DFT results

1. m-zirconium(IV) oxide, (Ca(Zr) + Cl(O)) complex, charge 0, spin 1/2, on the O site with 3 Zr at a mean 2.09 Å, about C1 symmetry, nucleus: Zr with 6 O at 2.06 to 2.19 Å and 1 Cl at 2.48 Å, 4.42 Å from the atom with the most spin: r²SCAN on HSE06 geometries (remark: this charge is never the stable one) ⁹¹Zr nuclear quadrupole coupling constant (NQCC) -32.7 MHz, N↑ − N↓ in the atom's Voronoi cell 0.002 electrons